First-principles data

r2SCAN gives the Mössbauer signal from 119Sn nuclei in SnNb5Ta2 (I4/mmm) an isomer shift (IS) at the Sn site relative to CaSnO3 or SnO2 of 1.43 mm/s, a Sn quadrupole splitting of -0.27 mm/s, a V_zz at the Sn nucleus of 3.26 ×10²¹ V/m² and an EFG asymmetry (Sn) of 0.00.
r2SCAN predicts that the Mössbauer signal from 119Sn nuclei in SnTa2Ti (P4/mmm) has an isomer shift (IS) at the Sn site relative to CaSnO3 or SnO2 of 1.37 mm/s, a Sn quadrupole splitting of -0.16 mm/s, a V_zz at the Sn nucleus of 1.88 ×10²¹ V/m² and an EFG asymmetry (Sn) of 0.00.
r²SCAN+rVV10 gives the Mössbauer signal from 119Sn nuclei in C6H22Cl4N2Sn (P-1) an isomer shift (IS) at the Sn site relative to CaSnO3 or SnO2 of 1.62 mm/s, a Sn quadrupole splitting of 4.55 mm/s, a V_zz at the Sn nucleus of -54.8 ×10²¹ V/m² and an EFG asymmetry (Sn) of 0.03.
r²SCAN+rVV10 gives the 119Sn Mössbauer spectrum of Cs2NaSnSb2 (Ibam) an isomer shift (IS) at the Sn site relative to CaSnO3 or SnO2 of 2.68 mm/s, a Sn quadrupole splitting of 0.02 mm/s, a V_zz at the Sn nucleus of -0.26 ×10²¹ V/m² and an EFG asymmetry (Sn) of 0.21.
r2SCAN gives the Mössbauer signal from 119Sn nuclei in SnZr4GeC2 (P-6m2) an isomer shift (IS) at the Sn site relative to CaSnO3 or SnO2 of 2.07 mm/s, a Sn quadrupole splitting of 2.65 mm/s, a V_zz at the Sn nucleus of -32.0 ×10²¹ V/m² and an EFG asymmetry (Sn) of 0.00.
r2SCAN predicts that the Mössbauer signal from 119Sn nuclei in SnPd5Mg2Si2 (P4/mbm) has an isomer shift (IS) at the Sn site relative to CaSnO3 or SnO2 of 1.60 mm/s, a Sn quadrupole splitting of -0.20 mm/s, a V_zz at the Sn nucleus of 2.46 ×10²¹ V/m² and an EFG asymmetry (Sn) of 0.00.
r²SCAN+rVV10 predicts that the Mössbauer signal from 119Sn nuclei in SnGd2I2 (P-3m1) has an isomer shift (IS) at the Sn site relative to CaSnO3 or SnO2 of 1.88 mm/s, a Sn quadrupole splitting of 0.07 mm/s, a V_zz at the Sn nucleus of -0.84 ×10²¹ V/m² and an EFG asymmetry (Sn) of 0.00.
r2SCAN predicts that the Mössbauer signal from 119Sn nuclei in SnZnCa (Pnma) has an isomer shift (IS) at the Sn site relative to CaSnO3 or SnO2 of 1.78 mm/s, a Sn quadrupole splitting of 0.44 mm/s, a V_zz at the Sn nucleus of -4.80 ×10²¹ V/m² and an EFG asymmetry (Sn) of 0.82.